DFT results

According to r2SCAN, In2O3:Hf (Ia-3, 6.25% of In sites, [Hf] = 1.9×10²¹ cm⁻³) (periodic array of neutral dopants, site beside 6 O, at the undoped r2SCAN lattice, site symmetry 2) (remark: not checked against measurements; another form is close in energy, and other methods may prefer it) has a spin–orbit coupling (SOC) contribution to the Fermi level position above the conduction band bottom for rigid-band filling of the pure host to the same electron density of -0.002 eV.